DFT results

## gaseous V(NiPr2)4
PBE0-D3(BJ) results
min. d(V-N) (central atom–ligand): 1.876 angstrom
max. V-N bond length (central atom to ligand): 1.896 angstrom
q(V) of the central atom, IAO: 1.28 e
q_Bader(V), central atom: 1.94 e

## otherwise H-saturated Si(110), reaction Si2H6(g) → Si2H5* + H* (dissociative adsorption) at two top atoms that surface each other across a trough (bare Si and bare Si), in-plane supercell area 1.25 nm²
transition-state theory on HSE06-D3(BJ)//r2SCAN+rVV10 results
remark: r2SCAN+rVV10 missed its lab check on barriers; a barrierless path may exist
lg(r/s⁻¹) per free surface site, gas → TS, 1 Torr, 600 °C: 4.5
lg(r/s⁻¹) per free surface site, gas → TS, 1 Torr, 800 °C: 4.2
lg(r/s⁻¹) per free surface site, gas → TS, 1 Torr, 1000 °C: 4.1
log10(k/s⁻¹) from the adsorbed state at 400 °C: 11.3
log10(k/s⁻¹) from the adsorbed state at 600 °C: 11.4
log10(k/s⁻¹) from the adsorbed state at 800 °C: 11.4

## the reaction CHCHCCHC* → CHCCCHC* + H* on Si-terminated C49-TiSi2(021) (axes a < c < b)
optB88-vdW//rev-vdW-DF2 results
remark: not checked against measurements; the surface itself rearranges
reaction energy for separately adsorbed reactants and products: 0.61 eV

## the reaction I2* → 2 I* on Si-terminated IrSi(011) (axes b < a < c)
rev-vdW-DF2 results
remark: the saddle is mainly another motion than the bond's breaking
dTS(I–I) of the breaking bond: 3.05 angstrom
magnitude of the TS imaginary frequency with the slab atoms held fixed: 17 cm⁻¹
net charge on the adsorbate at the saddle point (Bader partitioning): -0.43 e
zero-point energy correction to the forward activation energy: 0.00 eV

## polar orthorhombic (Pca21) HfO2 with Pb on 3.12% of the cation sites and compensating vacancies on 1.56% of the O sites, σ = 0, Hf31PbO63 SQS (one configuration), homogeneous P reversal through Pbcm, O anions traversing the metal planes
r2SCAN+rVV10 results
remark: not checked against measurements
ferroelectric switching energy barrier: 158.3 meV per formula unit
total energy change on polarization reversal with the dopant configuration frozen: 0.0 meV per formula unit
Ps along c (ΔP/2): 66.3 μC cm⁻²

## oxidation of the Ge-H bond in the SiGe cluster model GeH(SiH3)2-H by aqueous peracetic acid, oxidation by a one-step mechanism, 1 mol dm⁻³ etchant, 3 explicit water molecules added
PBE0-D3(BJ)/SMD//B3LYP-D4 results
remark: this method missed its lab check; B3LYP-D4 and ωB97M-V disagree, so the saddle may be misplaced; ωB97M-V's barriers for Ge and SiGe are far above those from measured etch rates
maximum Gibbs energy rise from the reactants or any minimum to a later transition state at 25 °C: 101.7 kJ/mol
per-bond log10 TST rate (rate in s⁻¹) for 1 M etchant at T = 25 °C: -5.0

## Al7BN8 (Cm), Mo replacing B (Mo(B)), chemically ordered alloy
DD-RSH-CAM results
highest thermodynamically stable charge state: 3 e

## transition state of the gas-phase oxidative addition Rh(acac)(CO) + N2H4 → Rh(acac)(NH2)2(CO), singlet path; acac: acetylacetonate
ωB97X-D3(BJ) results
remark: spin-contaminated
interatomic distance of the N–N bond undergoing cleavage: 1.94 angstrom
MBO of the breaking N–N bond: 0.58
Rh-N distance (shorter forming bond): 1.98 Å
Rh-N Mayer bond order (shorter forming bond): 0.74
Rh-N distance (longer forming bond): 2.31 Å
Rh-N Mayer bond order (longer forming bond): 0.47